r2SCAN run on VCr2B6 (space group P6/mmm, No. 191) finished: second-order elastic constant C11 = 657 GPa, second-order elastic constant C12 = 105 GPa, second-order elastic constant C13 = 80.8 GPa, second-order elastic constant C33 = 444 GPa, second-order elastic constant C44 = 179 GPa